DFT results

According to PBEsol on HSE06 geometries, a substitutional W atom in diamond cubic Si in Fd-3m (charge state -1, S = 1/2, approximately D2d symmetry) has a summed spin population Σρ(Si) of 0.28 electrons and a summed spin population Σρ(W) of 0.72 electrons.